{"formula": "monoclinic AlAgSr2 (010)", "sg": "P2_1/m", "case": "9.3 Å slab", "xc": "HSE06", "calculated VBM–CBM gap [eV]": 0.00}
{"formula": "rhombohedral Ni2TiHf", "sg": "R-3m", "xc": "HSEsol", "calculated VBM–CBM gap [eV]": 0.00}
{"formula": "2H-tin disulfide", "sg": "P-3m1", "case": "freestanding sheet, 1-layer-thick film", "xc": "HSE06@PBE", "calculated VBM–CBM gap [eV]": 2.43, "experiment": "SnS2 (P-3m1): band gap 2.27 eV (monolayer)"}
{"formula": "In2Ni2Sr", "case": "(001) thin film, roughly 10 angstroms thick, using the ordered phase's crystallographic axes", "xc": "HSE06", "calculated VBM–CBM gap [eV]": 0.00}